Relaxed structures from a DFT study of these cases:
- the reaction Co(OCH3)* + Cl* + CH3OH(g) → Co(OCH3)2* + HCl(g) at the added Co atom (originally bonded to 4 Cl) on CoCl2(10-14) with one added CoCl2 unit
- the reaction Co(OCH3)2* → Co(OCH3)2(g) at the added Co atom (originally bonded to 4 Cl) on CoCl2(10-14) with one added CoCl2 unit
- the reaction Co* + 2 Cl* → CoCl2(g) at the added Co atom (originally bonded to 4 Cl) on CoCl2(10-14) with one added CoCl2 unit
- the reaction Co* + 2 Cl* + 2 CH3OH(g) → Co(OCH3)2(g) + 2 HCl(g) at the added Co atom (originally bonded to 4 Cl) on CoCl2(10-14) with one added CoCl2 unit
- the etch reaction CoCl2(s) + 2 CH3OH(g) → Co(OCH3)2(g) + 2 HCl(g) of bulk CoCl2 (R-3m)
- the added Co atom (originally bonded to 4 Cl) carrying 1 OCH3 (the surface has 1 Cl fewer) on CoCl2(10-14) with one added CoCl2 unit
- the added Co atom (originally bonded to 4 Cl) carrying 2 OCH3 (the surface has 2 Cl fewer) on CoCl2(10-14) with one added CoCl2 unit

They can include metastable forms and reference structures, such as a clean host or a free molecule. Learned potentials proposed many of the starting structures, and made any amorphous part.

A slab (C2Cl48Co25H6O2, net moment 75 μB), relaxed in r2SCAN+rVV10 with the first 18 atoms held:
83
Lattice="12.6963 0 0 4.9352 11.6979 0 0 0 30" pbc="T T F"
Cl 12.586 0.162 6.004
Cl 2.826 2.115 6
Cl 5.766 4.064 6.002
Cl 8.706 6.013 6.003
Cl 11.646 7.96 6.004
Cl 14.584 9.909 6.005
Cl 7.898 0.851 6.411
Cl 10.836 2.801 6.411
Cl 13.774 4.753 6.413
Cl 4.016 6.702 6.414
Cl 6.955 8.65 6.414
Cl 9.894 10.598 6.411
Co 10.335 0.365 6.519
Co 13.272 2.317 6.518
Co 3.514 4.268 6.518
Co 6.454 6.216 6.52
Co 9.395 8.165 6.52
Co 12.332 10.114 6.519
Co 7.795 1.002 8.815
Cl 5.412 1.415 8.844
Co 10.729 2.959 8.821
Co 13.666 4.917 8.835
Co 3.907 6.863 8.842
Co 6.849 8.813 8.821
Co 9.795 10.756 8.812
Cl 10.193 0.566 8.857
Cl 13.13 2.529 8.85
Cl 8.349 3.355 8.862
Cl 3.372 4.482 8.853
Cl 11.292 5.319 8.903
Cl 6.313 6.432 8.853
Cl 9.264 8.375 8.856
Cl 4.454 9.208 8.913
Cl 12.199 10.315 8.861
Cl 7.412 11.162 8.859
Cl 14.226 7.263 8.953
Cl 9.733 10.874 11.248
Cl 7.713 1.105 11.256
Co 5.329 1.541 11.272
Cl 2.94 1.962 11.266
Cl 10.654 3.026 11.259
Co 8.275 3.449 11.307
Cl 5.871 3.905 11.268
Cl 13.605 4.957 11.286
Cl 8.816 5.818 11.277
Cl 3.883 6.935 11.298
Cl 6.823 8.908 11.253
Co 7.356 11.267 11.303
Cl 4.964 11.69 11.273
Co 11.219 5.375 11.352
Co 14.187 7.303 11.424
Co 4.439 9.299 11.362
Cl 11.81 7.745 11.5
Cl 14.72 9.655 11.555
H 11.632 10.999 13.339
Co 12.561 0.209 13.599
Co 2.784 2.169 13.604
Co 5.739 4.128 13.606
Co 8.677 6.052 13.606
Cl 5.231 1.695 13.7
Cl 8.136 3.592 13.721
Cl 7.296 11.457 13.715
Cl 11.039 5.395 13.762
Cl 4.545 9.479 13.764
Cl 14.178 7.198 13.879
Co 11.695 7.737 13.911
Cl 9.383 8.206 14.022
Co 14.785 9.716 13.971
Cl 10.309 0.362 14.057
Cl 6.436 6.267 14.146
Cl 13.237 2.352 14.153
Cl 3.495 4.302 14.159
O 12.66 9.522 14.339
C 11.872 10.721 14.365
H 12.44 11.533 14.826
H 10.944 10.556 14.917
O 14.94 9.431 15.917
Co 13.28 8.666 16.021
Cl 11.639 7.375 16.534
H 4.119 9.571 16.748
H 15.892 11.093 16.686
C 15.824 10.016 16.858
H 15.465 9.836 17.874

A slab (C2Cl48Co25H6O2, net moment 75 μB), relaxed in r2SCAN+rVV10 with the first 18 atoms held:
83
Lattice="12.6963 0 0 4.9352 11.6979 0 0 0 30" pbc="T T F"
Cl 12.586 0.162 6.004
Cl 2.826 2.115 6
Cl 5.766 4.064 6.002
Cl 8.706 6.013 6.003
Cl 11.646 7.96 6.004
Cl 14.584 9.909 6.005
Cl 7.898 0.851 6.411
Cl 10.836 2.801 6.411
Cl 13.774 4.753 6.413
Cl 4.016 6.702 6.414
Cl 6.955 8.65 6.414
Cl 9.894 10.598 6.411
Co 10.335 0.365 6.519
Co 13.272 2.317 6.518
Co 3.514 4.268 6.518
Co 6.454 6.216 6.52
Co 9.395 8.165 6.52
Co 12.332 10.114 6.519
Co 7.795 1.002 8.815
Cl 5.411 1.413 8.844
Co 10.729 2.959 8.821
Co 13.666 4.918 8.834
Co 3.906 6.864 8.842
Co 6.848 8.813 8.822
Co 9.795 10.755 8.812
Cl 10.193 0.566 8.857
Cl 13.13 2.53 8.85
Cl 8.348 3.355 8.863
Cl 3.372 4.483 8.853
Cl 11.291 5.32 8.902
Cl 6.313 6.433 8.853
Cl 9.264 8.375 8.856
Cl 4.452 9.208 8.914
Cl 12.2 10.314 8.86
Cl 7.411 11.161 8.86
Cl 14.226 7.264 8.952
Cl 9.734 10.873 11.248
Cl 7.713 1.103 11.255
Co 5.329 1.541 11.272
Cl 2.94 1.962 11.266
Cl 10.654 3.027 11.258
Co 8.276 3.448 11.308
Cl 5.873 3.905 11.268
Cl 13.604 4.958 11.285
Co 11.217 5.377 11.35
Cl 8.814 5.819 11.277
Cl 3.883 6.937 11.299
Cl 6.821 8.909 11.254
Co 7.356 11.267 11.303
Cl 4.963 11.69 11.275
Co 14.187 7.304 11.424
Co 4.436 9.3 11.362
Cl 11.809 7.746 11.499
Cl 14.718 9.657 11.556
H 11.636 11.008 13.35
Co 12.554 0.208 13.6
Co 2.781 2.166 13.605
Co 5.735 4.126 13.606
Co 8.675 6.049 13.607
Cl 5.232 1.694 13.699
Cl 8.136 3.592 13.722
Cl 7.296 11.455 13.714
Cl 11.038 5.395 13.758
Cl 4.542 9.481 13.769
Cl 14.179 7.2 13.877
Co 11.694 7.737 13.909
Cl 9.383 8.203 14.025
Co 14.784 9.713 13.973
Cl 10.302 0.364 14.052
Cl 6.433 6.265 14.147
Cl 13.234 2.347 14.157
Cl 3.492 4.299 14.159
O 12.656 9.522 14.342
C 11.871 10.722 14.375
H 12.439 11.529 14.844
H 10.94 10.555 14.922
O 14.931 9.443 15.921
Co 13.275 8.668 16.026
Cl 11.642 7.369 16.539
H 15.982 11.066 16.634
H 4.093 9.486 16.802
C 15.83 10.007 16.859
H 15.432 9.911 17.872

A slab (C2Cl48Co25H6O2, net moment 75 μB), relaxed in r2SCAN+rVV10 with the first 18 atoms held:
83
Lattice="12.6963 0 0 4.9352 11.6979 0 0 0 30" pbc="T T F"
Cl 12.586 0.162 6.004
Cl 2.826 2.115 6
Cl 5.766 4.064 6.002
Cl 8.706 6.013 6.003
Cl 11.646 7.96 6.004
Cl 14.584 9.909 6.005
Cl 7.898 0.851 6.411
Cl 10.836 2.801 6.411
Cl 13.774 4.753 6.413
Cl 4.016 6.702 6.414
Cl 6.955 8.65 6.414
Cl 9.894 10.598 6.411
Co 10.335 0.365 6.519
Co 13.272 2.317 6.518
Co 3.514 4.268 6.518
Co 6.454 6.216 6.52
Co 9.395 8.165 6.52
Co 12.332 10.114 6.519
Co 7.8 0.993 8.818
Co 10.732 2.962 8.817
Co 13.662 4.931 8.839
Co 3.896 6.875 8.84
Co 6.849 8.809 8.818
Co 9.802 10.745 8.819
Cl 10.2 0.567 8.854
Cl 5.418 1.4 8.859
Cl 13.135 2.542 8.853
Cl 8.347 3.346 8.857
Cl 3.364 4.495 8.858
Cl 11.287 5.323 8.892
Cl 6.301 6.431 8.854
Cl 14.21 7.286 8.936
Cl 9.261 8.367 8.855
Cl 4.458 9.216 8.893
Cl 12.204 10.307 8.859
Cl 7.422 11.157 8.858
Cl 0.054 0.009 11.258
Cl 7.729 1.086 11.261
Co 5.352 1.5 11.297
Cl 2.961 1.949 11.274
Cl 10.658 3.03 11.25
Co 8.273 3.429 11.296
Cl 5.868 3.876 11.274
Cl 13.593 5.011 11.295
Co 11.198 5.384 11.339
Cl 8.785 5.8 11.257
Cl 3.849 6.97 11.296
Cl 6.815 8.905 11.251
Co 4.436 9.323 11.339
Cl 9.745 10.848 11.261
Co 7.374 11.257 11.297
Co 14.148 7.38 11.396
Cl 11.744 7.749 11.486
Cl 14.741 9.738 11.486
Co 12.638 0.264 13.584
Co 2.838 2.16 13.612
Co 5.723 4.072 13.612
Co 8.596 6.004 13.583
Cl 5.253 1.649 13.727
Cl 8.125 3.566 13.718
Cl 7.305 11.447 13.719
Cl 10.978 5.395 13.752
Cl 14.117 7.427 13.837
Cl 4.509 9.529 13.752
Co 11.525 7.785 13.89
Co 14.793 9.956 13.891
Cl 10.407 0.536 14.033
Cl 9.213 8.166 14.031
Cl 13.306 2.398 14.17
Cl 3.494 4.302 14.167
Cl 6.371 6.218 14.169
Cl 12.305 10.158 14.156
O 11.805 7.637 15.846
O 14.821 9.644 15.847
Co 13.18 8.84 15.918
H 10.056 6.84 16.566
H 16.24 10.941 16.566
H 11.497 5.812 16.757
C 11.125 6.839 16.795
H 3.919 9.212 16.768
C 15.818 9.96 16.799
H 11.267 7.237 17.803
H 15.392 9.992 17.805

A slab (C2Cl48Co25H6O2, net moment 75 μB), relaxed in r2SCAN+rVV10 with the first 18 atoms held:
83
Lattice="12.6963 0 0 4.9352 11.6979 0 0 0 30" pbc="T T F"
Cl 12.586 0.162 6.004
Cl 2.826 2.115 6
Cl 5.766 4.064 6.002
Cl 8.706 6.013 6.003
Cl 11.646 7.96 6.004
Cl 14.584 9.909 6.005
Cl 7.898 0.851 6.411
Cl 10.836 2.801 6.411
Cl 13.774 4.753 6.413
Cl 4.016 6.702 6.414
Cl 6.955 8.65 6.414
Cl 9.894 10.598 6.411
Co 10.335 0.365 6.519
Co 13.272 2.317 6.518
Co 3.514 4.268 6.518
Co 6.454 6.216 6.52
Co 9.395 8.165 6.52
Co 12.332 10.114 6.519
Co 7.794 1.002 8.815
Cl 5.411 1.413 8.843
Co 10.729 2.959 8.822
Co 13.665 4.918 8.835
Co 3.907 6.862 8.844
Co 6.848 8.815 8.82
Co 9.796 10.754 8.812
Cl 10.193 0.565 8.857
Cl 13.13 2.53 8.85
Cl 8.348 3.355 8.863
Cl 3.372 4.483 8.853
Cl 11.291 5.32 8.903
Cl 6.313 6.433 8.853
Cl 9.263 8.375 8.856
Cl 4.452 9.208 8.913
Cl 12.201 10.314 8.86
Cl 7.411 11.162 8.858
Cl 14.226 7.264 8.954
Cl 9.732 10.873 11.246
Cl 7.712 1.103 11.256
Co 5.33 1.54 11.272
Cl 2.94 1.962 11.265
Cl 10.653 3.027 11.258
Co 8.274 3.448 11.306
Cl 5.872 3.904 11.267
Cl 13.604 4.958 11.286
Cl 8.813 5.818 11.276
Cl 3.883 6.936 11.3
Cl 6.823 8.91 11.253
Co 7.354 11.27 11.3
Cl 4.962 11.691 11.274
Co 11.217 5.377 11.35
Co 14.186 7.304 11.425
Co 4.438 9.3 11.361
Cl 11.81 7.746 11.505
Cl 14.72 9.656 11.559
H 11.6 10.983 13.35
Co 12.563 0.211 13.601
Co 2.786 2.169 13.604
Co 5.742 4.128 13.606
Co 8.678 6.055 13.605
Cl 5.232 1.693 13.698
Cl 8.136 3.591 13.721
Cl 7.297 11.457 13.713
Cl 11.036 5.392 13.759
Cl 4.547 9.482 13.766
Cl 14.18 7.198 13.883
Co 11.7 7.731 13.918
Cl 9.39 8.208 14.023
Co 14.79 9.718 13.974
Cl 10.31 0.367 14.056
Cl 6.438 6.268 14.147
Cl 13.239 2.352 14.154
Cl 3.499 4.301 14.16
O 12.662 9.526 14.34
C 11.872 10.722 14.372
H 12.45 11.543 14.804
H 10.96 10.563 14.953
O 14.952 9.431 15.919
Co 13.288 8.67 16.017
Cl 11.655 7.367 16.53
H 15.88 11.112 16.676
H 4.122 9.6 16.764
C 15.821 10.036 16.86
H 15.456 9.865 17.876

A slab (C2Cl48Co25H6O2, net moment 75 μB), relaxed in r2SCAN+rVV10 with the first 18 atoms held:
83
Lattice="12.6963 0 0 4.9352 11.6979 0 0 0 30" pbc="T T F"
Cl 12.586 0.162 6.004
Cl 2.826 2.115 6
Cl 5.766 4.064 6.002
Cl 8.706 6.013 6.003
Cl 11.646 7.96 6.004
Cl 14.584 9.909 6.005
Cl 7.898 0.851 6.411
Cl 10.836 2.801 6.411
Cl 13.774 4.753 6.413
Cl 4.016 6.702 6.414
Cl 6.955 8.65 6.414
Cl 9.894 10.598 6.411
Co 10.335 0.365 6.519
Co 13.272 2.317 6.518
Co 3.514 4.268 6.518
Co 6.454 6.216 6.52
Co 9.395 8.165 6.52
Co 12.332 10.114 6.519
Co 7.794 1.003 8.814
Cl 5.41 1.413 8.843
Co 10.729 2.959 8.822
Co 13.666 4.918 8.835
Co 3.907 6.863 8.843
Co 6.848 8.814 8.821
Co 9.796 10.754 8.812
Cl 10.193 0.566 8.857
Cl 13.13 2.53 8.85
Cl 8.348 3.356 8.861
Cl 3.372 4.483 8.853
Cl 11.291 5.321 8.903
Cl 6.313 6.433 8.853
Cl 9.263 8.375 8.856
Cl 4.452 9.208 8.914
Cl 12.201 10.314 8.86
Cl 7.411 11.161 8.859
Cl 14.226 7.264 8.954
Cl 9.733 10.873 11.248
Cl 7.713 1.105 11.253
Co 5.329 1.54 11.271
Cl 2.939 1.961 11.266
Cl 10.653 3.027 11.257
Co 8.274 3.451 11.305
Cl 5.871 3.905 11.267
Cl 13.604 4.957 11.286
Co 11.217 5.378 11.35
Cl 8.813 5.82 11.277
Cl 3.884 6.936 11.3
Cl 6.822 8.909 11.254
Co 7.355 11.268 11.302
Cl 4.962 11.69 11.275
Co 14.187 7.303 11.426
Co 4.436 9.3 11.361
Cl 11.81 7.746 11.507
Cl 14.719 9.656 11.558
H 11.667 11.016 13.331
Co 12.559 0.208 13.601
Co 2.784 2.166 13.605
Co 5.739 4.126 13.606
Co 8.677 6.051 13.607
Cl 5.232 1.693 13.697
Cl 8.135 3.591 13.721
Cl 7.297 11.454 13.714
Cl 11.038 5.39 13.759
Cl 4.544 9.48 13.767
Cl 14.18 7.2 13.88
Co 11.701 7.728 13.921
Cl 9.39 8.202 14.027
Co 14.788 9.714 13.976
Cl 10.307 0.364 14.056
Cl 6.435 6.266 14.147
Cl 13.237 2.348 14.157
Cl 3.496 4.298 14.16
O 12.66 9.525 14.344
C 11.877 10.727 14.361
H 12.434 11.532 14.846
H 10.932 10.56 14.884
O 14.945 9.437 15.924
Co 13.279 8.683 16.028
Cl 11.658 7.362 16.531
H 15.899 11.104 16.677
H 4.123 9.581 16.755
C 15.829 10.029 16.86
H 15.469 9.861 17.878
